First-principles data

CaAgCoF6 (Pca21)
functional: r2SCAN+U
calculated band gap: 0.67 eV

NbFeSn (F-43m, No. 216)
functional: r2SCAN
calculated band gap: 0.00 eV